{"formula": "Σ41 (910)[001] symmetric tilt grain boundary in bcc W", "xc": "DFT-r2SCAN", "remark": "not checked against measurements; may depend on the cell's size", "work of separation (W_sep) [J/m²]": 6.60}
{"formula": "the Σ73 (1 1 12)[1-10] symmetric tilt grain boundary in bcc Mo", "xc": "DFT-r2SCAN", "remark": "not checked against measurements; may depend on the cell's size", "work of separation (W_sep) [J/m²]": 5.32}
{"formula": "fcc Rh Σ11[1-10](441)/(-2-25) ATGB", "xc": "DFT-r2SCAN", "remark": "not checked against measurements; a lower structure may exist; the work of separation may be too high; may not be converged; may depend on the cell's size", "work of separation (W_sep) [J/m²]": 4.11}
{"formula": "the Σ37 (610)[001] symmetric tilt grain boundary in fcc Cu", "xc": "RPBE", "remark": "not checked against measurements", "work of separation (W_sep) [J/m²]": 1.95}